Computed values

Calculations on the etch step (*O)2SiF2 + CHF3(g) → (*O)SiF3 + *OCHF2 (CHF3 breaking the Si-O back bond) on α-quartz SiO<sub>2</sub>(0001) with a geminal silanol density of 9.7 nm⁻² (1.44 nm² cell) with transition-state theory on RPBE//r2SCAN+rVV10 (remark: r2SCAN+rVV10 missed its lab check on barriers) yield a log10 of the rate of crossing the barrier in s⁻¹ (from the gas at 1 Torr, per free site, 25 °C) of -64.2, a log10 of the rate of crossing the barrier in s⁻¹ (from the gas at 1 Torr, per free site, 250 °C) of -36.6 and a log10 of the rate of crossing the barrier in s⁻¹ (from the gas at 1 Torr, per free site, 600 °C) of -21.6.
With transition-state theory on r2SCAN+rVV10, we obtain for the reaction AlCl3(g) + H* → AlCl2* + HCl(g) (exchange with a surface group; the molecule's Cl atom bonds to the surface group's H atom, and the rest of the molecule stays on the surface) at a surface Ga atom on H-covered GaN(0001) (H on three top atoms in four, 1.05 nm² cell) (remark: not checked against measurements; the products lie above the transition state) a log10 of the rate of crossing the barrier in s⁻¹ (from the gas at 1 Torr, per free site, 700 °C) of 4.1, a log10 of the rate of crossing the barrier in s⁻¹ (from the gas at 1 Torr, per free site, 900 °C) of 3.7, a log10 of the rate of crossing the barrier in s⁻¹ (from the gas at 1 Torr, per free site, 1100 °C) of 3.3, a log10 of the rate constant of crossing the barrier in s⁻¹ (from an intermediate, 700 °C) of 6.2, a log10 of the rate constant of crossing the barrier in s⁻¹ (from an intermediate, 900 °C) of 7.4 and a log10 of the rate constant of crossing the barrier in s⁻¹ (from an intermediate, 1100 °C) of 8.2.
Calculations on the etch step (*Si)2(*SiH)Si(OH) + HF(g) → (*Si)2SiF(OH) + *SiH2 (HF breaking the Si-Si dimer bond) on Si(100)-(2×1), with one OH and one H on each dimer, and every OH on the same side of the row (1.18 nm² cell) with transition-state theory on rev-vdW-DF2//r2SCAN+rVV10 (remark: r2SCAN+rVV10 missed its lab check on barriers; a higher saddle may lie on the way; a lower path may exist) yield a log10 of the rate of crossing the barrier in s⁻¹ (from the gas at 1 Torr, per free site, 250 °C) of -6.4, a log10 of the rate of crossing the barrier in s⁻¹ (from the gas at 1 Torr, per free site, 600 °C) of -2.6, a log10 of the rate constant of crossing the barrier in s⁻¹ (from the adsorbed state, 25 °C) of -14.3, a log10 of the rate constant of crossing the barrier in s⁻¹ (from the adsorbed state, 250 °C) of -2.5 and a log10 of the rate constant of crossing the barrier in s⁻¹ (from the adsorbed state, 600 °C) of 3.9.
With transition-state theory on RPBE//r2SCAN+rVV10, we obtain for the reaction Si2H6(g) → Si2H5* + H* (dissociative adsorption) at the two atoms of one dimer (bare Si and bare Si) on adsorbate-free Si<sub>0.75</sub>Ge<sub>0.25</sub>(001)-(2×1) with its in-plane lattice constrained to that of Si (−1.0%) (2.36 nm² cell) (remark: r2SCAN+rVV10 missed its lab check on barriers; one random arrangement of the alloy) a log10 of the rate of crossing the barrier in s⁻¹ (from the gas at 1 Torr, per free site, 400 °C) of -2.0, a log10 of the rate of crossing the barrier in s⁻¹ (from the gas at 1 Torr, per free site, 600 °C) of -1.3, a log10 of the rate of crossing the barrier in s⁻¹ (from the gas at 1 Torr, per free site, 800 °C) of -0.8 and a log10 of the rate of crossing the barrier in s⁻¹ (from the gas at 1 Torr, per free site, 1000 °C) of -0.4.
With transition-state theory on r2SCAN+rVV10, we obtain for the reaction In(CH3)3(g) + NH2* → NH(In(CH3)2)* + CH4(g) (exchange with a surface group; the two bonds swap partners) at a surface Al atom on otherwise adsorbate-free AlN(10-10) surface (a neighbouring N bears H, 1.23 nm² cell) (remark: not checked against measurements; the reference surface relaxed to a lower form; the surface rearranged as it relaxed) a log10 of the rate of crossing the barrier in s⁻¹ (from the gas at 1 Torr, per free site, 1100 °C) of 2.0, a log10 of the rate of crossing the barrier in s⁻¹ (from the gas at 1 Torr, per free site, 1350 °C) of 1.7, a log10 of the rate of crossing the barrier in s⁻¹ (from the gas at 1 Torr, per free site, 1600 °C) of 1.5, a log10 of the rate constant of crossing the barrier in s⁻¹ (from the adsorbed state, 1100 °C) of 7.1, a log10 of the rate constant of crossing the barrier in s⁻¹ (from the adsorbed state, 1350 °C) of 8.1 and a log10 of the rate constant of crossing the barrier in s⁻¹ (from the adsorbed state, 1600 °C) of 8.8.
Calculations on the reaction SiH2Cl2(g) + H* → SiHCl2* + H2(g) (exchange with a surface group; the two bonds swap partners) at a surface Ge atom on Ge(001)-(2×1):H (2.56 nm² cell) with transition-state theory on ωB97M-V//r2SCAN+rVV10 with a CCSD(T) cluster correction (remark: not checked against measurements; a lower path may exist) yield a log10 of the rate of crossing the barrier in s⁻¹ (from the gas at 1 Torr, per free site, 300 °C) of -17.6, a log10 of the rate of crossing the barrier in s⁻¹ (from the gas at 1 Torr, per free site, 400 °C) of -14.7, a log10 of the rate of crossing the barrier in s⁻¹ (from the gas at 1 Torr, per free site, 500 °C) of -12.5, a log10 of the rate constant of crossing the barrier in s⁻¹ (from the adsorbed state, 300 °C) of -9.3, a log10 of the rate constant of crossing the barrier in s⁻¹ (from the adsorbed state, 400 °C) of -6.1 and a log10 of the rate constant of crossing the barrier in s⁻¹ (from the adsorbed state, 500 °C) of -3.7.
Calculations on the reaction CH3Cl(g) → CH3* + Cl* (dissociative adsorption) at two neighbouring top atoms (bare Si and bare Si) on 4H-SiC(0001) that is otherwise covered with H (0.98 nm² cell) with transition-state theory on HSE06-D3(BJ)//r2SCAN+rVV10 (remark: r2SCAN+rVV10 missed its lab check on barriers; a spin crossing wasn't calculated; its electronic state is in doubt) yield a log10 of the rate of crossing the barrier in s⁻¹ (from the gas at 1 Torr, per free site, 1100 °C) of 4.0, a log10 of the rate of crossing the barrier in s⁻¹ (from the gas at 1 Torr, per free site, 1350 °C) of 4.1 and a log10 of the rate of crossing the barrier in s⁻¹ (from the gas at 1 Torr, per free site, 1600 °C) of 4.2.
Calculations on the etch step (*Ge)(*GeH)(*Si)Si(OH) + HBr(g) → (*Ge)(*GeH)SiBr(OH) + *SiH (HBr breaking the Si-Si back bond) on Si<sub>0.5</sub>Ge<sub>0.5</sub>(100) with each Si–Ge dimer capped by OH at Si and H at Ge, alternating sides along the row (at the Si that starts bonded to O at 1.66, Si at 2.36, Ge at 2.40 and Ge at 2.47 Å, whose 2.36 Å bond breaks, 1.22 nm² cell) with transition-state theory on r2SCAN+rVV10 (remark: this method missed its lab check on barriers; a lower path may exist; one random arrangement of the alloy; other bonds change too) yield a log10 of the rate of crossing the barrier in s⁻¹ (from the gas at 1 Torr, per free site, 25 °C) of -9.9, a log10 of the rate of crossing the barrier in s⁻¹ (from the gas at 1 Torr, per free site, 250 °C) of -4.6, a log10 of the rate of crossing the barrier in s⁻¹ (from the gas at 1 Torr, per free site, 600 °C) of -1.7, a log10 of the rate constant of crossing the barrier in s⁻¹ (from the adsorbed state, 25 °C) of -6.5, a log10 of the rate constant of crossing the barrier in s⁻¹ (from the adsorbed state, 250 °C) of 1.8 and a log10 of the rate constant of crossing the barrier in s⁻¹ (from the adsorbed state, 600 °C) of 6.3.